DFT results

| crystal | theory | triplet-state energy [eV] |
|---|---|---|
| C_B(-1,-1) C_B(-1,-2) C_N(-1,-2) C_N(0,0) defect in hBN under (+2, +2)% strain | ΔSCF with r²SCAN | 1.05 |